According to PBE+D3(BJ), a two-dimensional crystal of BiSbTe3 [R3m] (2 layers) has a calculated band gap of 0.5 eV.
According to PBEsol+SOC, a Sn3Y(111) slab [Pm-3m] (5.3 Å film) has a calculated band gap of 0.0 eV.
At the HSE06@PBE level, ordered BiSbSe1.5Te0.25S1.25 [Pm] shows a calculated band gap of 0.6 eV.
At the r2SCAN+D3(BJ) level, a sheet of SnF4 [I4/mmm] (3 layers) shows a calculated band gap of 4.3 eV.
According to PBE+D3(BJ), Ga3P2N [Cc] has a calculated band gap of 0.9 eV.
According to HSE06 hybrid DFT, Al3YP4 [Cm] has a calculated band gap of 2.4 eV.
According to GGA-PBE, a (11-20)-oriented film of AlGaInAs3 (about 8 Å thick (on the ordered crystal's own axes), with Sb for the outermost As) has a calculated band gap of 1.0 eV.
At the HSE03 level, a TaAlO4(001) slab [C2/m] (6.1 Å film) shows a calculated band gap of 5.8 eV.
At the HSEsol level, an YCuOS(11-20) slab [R3m] (9.5 Å film) shows a calculated band gap of 2.7 eV.
According to HSE06@PBE, InSe [R3m] has a calculated band gap of 0.9 eV. Measurements on it find a band gap of 1.25 eV (γ, single crystal, 298 K, PL peak energy, exfoliated multilayer flake about 20 nm thick, photoluminescence).
At the GGA-PBE level, the (10-10) surface of PdNi [R-3m] (3.9 Å film) shows a calculated band gap of 0.0 eV.
According to GGA-PBE, a GaMoSi(0001) slab [P3212] (13.2 Å film) has a calculated band gap of 0.0 eV.